- ZrO2 [Pca21], Cl on O's site, on the 4a site with 3 Zr + 1 O neighbours at a mean 2.23 Å: DD-RSH-CAM (remark: this charge state isn't settled) distance from the Cl atom to its nearest neighbour, Zr (charge -2) 2.44 Å, displacement of the Cl atom from the lattice site (charge -2) 0.25 Å, distance from the Cl atom to its nearest neighbour, Zr (charge -3) 2.44 Å, displacement of the Cl atom from the lattice site (charge -3) 0.27 Å